compound  space group  functional  frequency of the lowest Γ-point optical mode (negative values denote imaginary frequencies) [cm⁻¹]
tetragonal TiZrPb₂O₆  P4/mmm, no. 123  SevenNet-0 (machine-learned potential)  -223.8
rhombohedral AlGa₂LuS₆  R3, no. 146  PET-MAD-S 1.6 (machine-learned potential)  70.96